Calculated properties

| Compound | Space group | Theory | Result |
|---|---|---|---|
| Na2CdCl4 | Cmmm, No. 65 | vdW-DF-C09 | Voigt–Reuss–Hill shear modulus 12.11 GPa; aggregate Young's modulus Y (VRH) 30.18 GPa; isotropic Poisson ratio (VRH) 0.246; longitudinal sound velocity vl (polycrystalline) 3.514 km s⁻¹; shear sound speed (polycrystalline) 2.039 km s⁻¹; ΘD (elastic) 232.1 K |
| MgScCu2Ga2 | P-3m1 | PET-OMat-S (machine-learned potential) | Voigt–Reuss–Hill shear modulus 44.86 GPa; aggregate Young's modulus Y (VRH) 112.8 GPa; elastic stiffness c11 174.8 GPa; elastic stiffness c12 54.64 GPa; elastic stiffness c13 37.51 GPa; elastic stiffness c33 109.6 GPa |